First-principles data

[r2SCAN+rVV10] carbon-doped oxide (SiCOH) with two CH3 for every three Si (amorphous Si27C18O45H54 model), one CO2 molecule, saddle point at a single cell's diffusion bottleneck, whose center is 2.02 Å from the closest atom of the guest-free glass, closest contact d(O–H) = 2.14 Å (remark: the glass is a bond-switching model): net AIM charge on the molecule = -0.04 e, maximum bond length in the molecule = 1.167 angstrom, Δr_max of the host atoms = 0.58 angstrom, glass deformation energy E_def = 0.30 eV
[PBEsol on r2SCAN+rVV10 geometries] substrate-free Hf0.5Zr0.5O2 film 6 cation layers thick, cut parallel to the (100) plane of the non-polar Pbcn crystal, indexing cell: 4.9 × 5.7 × 5.2 Å, cation order: alternating Hf/Zr planes, biaxial strain: -1.5%, adsorbates: none (remark: not checked against measurements): energy of the bulk counterpart under the same strain above the strain-free bulk P21/c phase = 152.6 meV per cation
[BEEF-vdW on rev-vdW-DF2 geometries] clean Ag(111), ordered monolayer of the carboxylic acid C5H10O2 (R-COOH → RCOO* + ½ H2, R = butyl), 3.97 molecules/nm², 2 per cell (remark: this kind of calculation missed its lab check; such changes were mostly too negative): work function shift ΔΦ on coating = -0.04 eV
[rev-vdW-DF2] formation of CCH2CHC* and CCHCHC* from CCHCH2CCCHCHC* on ruthenium (0001) precovered with CN at an areal density of 2.0 × 10¹⁴ cm⁻², simulation cell of 1.02 nm² in the surface plane (remark: not checked against measurements; close to its periodic image, so may depend on the cell's size): reaction energy with each species adsorbed separately = -0.46 eV
[r2SCAN+rVV10] Si(100)-(2×1):H with H–Si–Si–H dimers, C atom (in C3H6O2; bonded to 3 H and C) of reacted EtCOOH (inserted into a surface Si-Si bond), coverage = 0.85/nm2 (remark: other products may be lower): bond length d(C-H) = 1.09 angstrom, bonded C–C distance = 1.53 angstrom, Δz above the uppermost heavy atom of the adsorbate-free surface = 4.0 angstrom
[RPBE] nickel monoaluminide (space group Pm-3m, cubic), under (123)[11-1] shear, all other stress components relaxed (remark: the same calculation in r2SCAN missed its lab check): τ_ideal (true shear stress, first peak) = 10.1 GPa
[RPBE//r2SCAN+rVV10] initially unpassivated molybdenum (110) surface with chlorine adsorbed to an areal density of 4.8 atoms/nm², removal of one surface atom as MoCl4(g), lateral cell area of 0.84 nm² (remark: not checked against measurements; an upper bound): lowest-energy removal cost among the sites examined, any ligands taken off the surface = 7.20 eV
[r2SCAN+rVV10] amorphous SiO2 with 4.1 OH/nm², reaction O-H* + O-TaCl4* → (O)2TaCl3* + HCl (later ligand exchange; following O-H* + TaCl5 → O-TaCl4* + HCl; the grafted Ta is bonded to one O and one OH of the surface), 1.45 nm² slab cell (remark: one patch of a glass that a learned potential made; the saddle may be that of another motion): d(H–Cl) at the TS (bond formed) = 1.35 angstrom, transition-state interatomic distance of the O–H bond broken in the reaction = 1.62 angstrom, transition-state interatomic distance of the Ta–Cl bond broken in the reaction = 2.79 angstrom, lower bound on ν‡ (imaginary mode, absolute value) = 225 cm-1
[HSE06 on r2SCAN geometries] non-crystalline In-Zn oxide of metal composition In:Zn = 1:3, O atom (bonded to 4 Zn; 3.74 Å from the defect) at interstitial H (charge -1; as a hydroxyl; nearest metals In at 2.4 Å, Zn at 2.5 Å, Zn at 2.6 Å, Zn at 2.8 Å and Zn at 2.9 Å) (remark: such values missed their lab check; a learned potential made the glass; it may ionize in a larger cell; metals trap two of the electrons, and in HSE06 such forms are almost never as stable as charge +1; includes a lasting rearrangement of the glass): electric quadrupole coupling constant C_Q of the O-17 nucleus = -2.35 MHz
[rev-vdW-DF2] single tantalum solute atom on a substitutional site 2.2 Å below the (0001) surface of titanium (remark: this method missed its lab check on pure metals; magnetic, but relaxed without spin; reference state: magnetic, but relaxed without spin): segregation energy E_seg with respect to the same type of site at a depth of 4.5 Å (negative if this site is favoured) = 0.00 eV
[r2SCAN on HSE06 geometries] diamond (carbon), defect pair of H in an interstitial position and a single vacancy, charge -2, spin 1/2, about Cs symmetry, nucleus: C with 3 C at 1.48 to 1.51 Å, with the most spin, mean of 2 alike: Voronoi spin population of the atom = 0.366 electrons
[B3LYP-D4/C-PCM] second intermediate in the aqueous oxidation of the Ge-H bond of GeF3-H by H2O2, 3 further explicit waters, etchant at 1 mol/L, multistep oxidation; at this point: adduct: internuclear distance of the scissile Ge–H bond to the leaving group = 1.528 angstrom
[r2SCAN+rVV10] β-ZrF4(100), reaction Zr* + 4 F* + 4 NH3(g) → Zr vacancy + Zr(NH2)4(g) + 4 HF(g) at a top Zr atom (originally bonded to 6 F), 1.54 nm² cell (remark: this method missed its lab check on which materials etch): overall reaction energy per removed atom = 8.74 eV
[LAK on r2SCAN geometries] amorphous In-Ga-Zn-O (In:Ga:Zn = 3:1:1), O atom (bonded to 2 In and 1 Ga; 3.87 Å from the defect) at an O vacancy holding one H (charge +1; as H on metal; the missing O was bonded to 2 In and 2 Zn; nearest metals Zn at 1.8 Å, In at 2.2 Å, Zn at 2.6 Å, In at 3.1 Å and Ga at 3.1 Å) (remark: such values missed their lab check; a learned potential made the glass): electric quadrupole coupling constant C_Q of the O-17 nucleus = 2.96 MHz
[r2SCAN] TiN (space group Fm-3m), free-standing 0.21 nm thick (100) film, 1 atomic layer (remark: magnetic here, unlike the bulk, perhaps spuriously; another spin state competes): maximum atomic magnetic moment = 0.80 Bohr magnetons, minimum local magnetic moment (negative if antiparallel to the largest) = -0.09 Bohr magnetons, net magnetic moment per 2-atom cell (sum of atomic moments) = 0.71 Bohr magnetons
[LC-ωPBE-D3(BJ)/SMD//B3LYP-D4] aqueous cleavage of the Si-P bond of SiH2(OH)-PH2 (a cluster model of phosphorus-doped silicon) by F⁻, microsolvated by 3 extra waters, 1 mol/L etchant, associative route (remark: this method missed its lab check): activation free energy at 25 °C (largest rise from the reactants or any earlier minimum) = 57.2 kJ mol⁻¹, log₁₀(k_TST/s⁻¹) per bond (25 °C, [etchant] = 1 M) = 2.8
[RPBE on rescaled PBEsol geometries] platinum (space group Fm-3m, cubic), unsupported 0.68-nm-thick nanosheet with (111) faces, made, 3 monolayers: g(EF), electronic density of states per atom at the Fermi level = 2.60 states/(eV atom)
[BEEF-vdW on rescaled rev-vdW-DF2 geometries] H migration at Rh(110) (toward the bulk), hydrogen at 1.6 atoms per nm², moving from its lowest energy minimum at depths up to 2.15 Å to its lowest at depths of 2.15 to 4.3 Å: overall classical barrier height (ZPE excluded) = 0.40 eV
[PBEsol at r2SCAN's lattice] baddeleyite-type hafnium dioxide, defect pair of N in an interstitial position and a Sn-for-Hf substitution, charge +1, C1 symmetry, local vibrational mode: the only one (remark: its lab check passed, but had no case like this): harmonic frequency = 880 cm-1
[PBE0-D3(BJ)] gaseous Zr(nBu)(NMe2)3: total dipole moment = 1.47 D, HOMO level = -5.87 eV, calculated E_gap (HOMO-LUMO) = 5.56 eV, ZPVE = 956.1 kJ mol⁻¹, S°_298 = 648 J/(mol K), harmonic vibrational frequency of the most intense IR band = 2967 cm-1
[harmonic transition-state theory on rev-vdW-DF2] the reaction WO2Cl2* + Al* → WO2Cl* + AlCl* on W(110) (remark: this method missed its lab check on barriers; the barrier may be too low, as DFT didn't follow the whole path): common logarithm of the rate constant of the back reaction in s⁻¹ per site, at 300 °C and unit coverages = 5.7
[r2SCAN] low-density a-InGaZnO4 (ρ = 4.75 g/cm³), O atom (bonded to 1 Ga and 3 Zn; 3.48 Å from the defect) at interstitial H (charge +1; as a hydroxyl; nearest metals Ga at 2.6 Å, In at 2.8 Å, Ga at 2.9 Å, Zn at 3.0 Å and Zn at 3.4 Å) (remark: not checked against measurements; a learned potential made the glass; without the cell's charged background, about 0.2 eV higher per unit of positive charge; with the core hole its sign may differ): initial-state oxygen 1s core-electron binding energy minus its mean value in the film without defects = 0.83 eV, initial-state contribution to the O 1s binding energy shift, referenced to the same atom with no defect present = 0.53 eV
[optB86b-vdW] few-layer WS2 (5 layers, AbA BaB AcA BaB AbA stacking order), stacking listed bottom to top, anions in uppercase (remark: not checked against measurements): average electrostatic potential at the atoms of layer 2 relative to those of layer 1 (layers numbered from the bottom) = 7.3 mV, average electrostatic potential at the atoms of layer 3 relative to those of layer 2 (layers numbered from the bottom) = -56.0 mV, average electrostatic potential at the atoms of layer 4 relative to those of layer 3 (layers numbered from the bottom) = 56.0 mV, average electrostatic potential at the atoms of layer 5 relative to those of layer 4 (layers numbered from the bottom) = -7.3 mV
[PBEsol ΔSCF on r2SCAN+rVV10 geometries] pristine CoSi2(111) terminated by a complete Si–Co–Si triple layer, surface Co atom (bonded to 7 Si, and to Cl of the adsorbate; 0.5 Å below the adsorbate-free surface's top heavy atom; one of 2 alike) beside reacted SOCl2 (split into OS (on Co and Si) and 2 × Cl (on Co and Si)), coverage = 0.91/nm2 (remark: its lab check passed, but had no case like this; other products may be lower): XPS chemical shift of Co 2p3/2 from the substrate component = -0.25 eV
[r2SCAN+rVV10] one Li atom on a perfect GaS monolayer without a substrate, relaxed adsorption geometry (remark: the spin state depends on the k-mesh): Li magnetic moment (Hirshfeld) = 0.01 Bohr magnetons, N↑ − N↓ = 1 Bohr magnetons
[LAK on r2SCAN geometries] amorphous In-Ga-Zn-O (In:Ga:Zn = 5:1:6), In atom (neighbours O at 2.14, 2.14, 2.15, 2.18, 2.20 and 2.36 Å; nearest metal Zn at 2.99 Å; 4.17 Å from the defect) at an O vacancy holding two H (charge +1; as two H on metals; the missing O was bonded to 2 In and 1 Ga; nearest metals Ga at 1.7 Å, In at 2.1 Å, Zn at 3.1 Å, In at 3.3 Å and Zn at 3.3 Å) (remark: a learned potential made the glass; the structure isn't a minimum in HSE06; the isotropic part lacks core polarization; this form is never the stable one in HSE06): isotropic ¹¹⁵In HFCC = -32.5 MHz, smallest-magnitude eigenvalue of the In-115 hyperfine matrix = -28.9 MHz, ¹¹⁵In hyperfine interaction along the principal axis of second-strongest coupling = -33.9 MHz, principal hyperfine parameter Aii of ¹¹⁵In (largest in magnitude) = -34.7 MHz
[RPBE//rev-vdW-DF2] adsorbed Ta(CH3O)2(NH3) on ε-TaN(10-11) (N termination) (remark: the same calculation in rev-vdW-DF2 missed its lab check): energy of formation from Ta(s), CH4(g), H2O(g), NH3(g) and H2(g) = -0.37 eV
[transition-state theory on r2SCAN-D4//PBE0-D3(BJ)] gas-phase reaction Y(OiPr)3 + NH3 → Y(NH2)(OiPr)2 + iPrOH (remark: not checked against measurements; the saddle lies below the separated products; the reactants first form a complex; the barrier from the reactants' complex may be much higher): log10(k_obs/s⁻¹) under pseudo-first-order conditions, 100 Pa co-reactant, 200 °C = -0.9, log10(k_obs/s⁻¹) under pseudo-first-order conditions, 100 Pa co-reactant, 300 °C = 0.7, log10(k_obs/s⁻¹) under pseudo-first-order conditions, 100 Pa co-reactant, 400 °C = 1.8
[HSE06 on r2SCAN geometries (VASP)] gallium(III) arsenide (space group F-43m, cubic), interstitial copper atom at an extrinsic-type stacking fault lying in the (111) plane, net charge +1, measured from its minimum-energy bulk position on whichever side of the polar fault is lower in energy (remark: not checked against measurements; uncertain by about 0.005 eV from the potential step across the fault): relative energy of the site coordinated by 3 As and 3 Ga atoms, 1.8 Å from the fault centre towards the anion-terminated face = 0.035 eV
[CCSD(T)//ωB97X-D3(BJ)] gas-phase dissociative ionization e⁻ + Te(SiMe3) → Te + SiMe3⁺ + 2 e⁻ (remark: not checked against measurements): thermochemical reaction threshold ΔE(0 K) = 9.10 eV
[r2SCAN-D4/SMD//B3LYP-D4 with 12 explicit outer waters] aqueous equilibrium [CoCl5(H2O)]²⁻ ⇌ [CoCl5(OH)]³⁻ + H⁺ (remark: the same calculation in ωB97M-V/SMD missed its lab check; the method's mean absolute error on like measurements is 2.6 log units; a species may have a lower form; a closed shell was kept, though an open one is lower; a species often fell apart among outer waters): −log₁₀ Ka (T = 25 °C) = 6.6
[transition-state theory on HSE06-D3(BJ)//r2SCAN+rVV10] a-WO3 with 4.1 OH/nm² (W native oxide model), reaction OH* + H2 → H* + H2O, 1.46 nm² surface unit cell, gas-phase pressure of 10 Pa (remark: r2SCAN+rVV10 missed its lab check on barriers; an upper limit; from a constrained structure, not a true saddle; one patch of a glass that a learned potential made; with estimated vibrations): Arrhenius activation energy of the reaction from the adsorbed state at 250 °C = 1.62 eV, common logarithm of the forward reaction rate coefficient (per second, from the adsorbed state) at 250 °C = -3.4, log10 of the reactive uptake coefficient at 250 °C = -16.4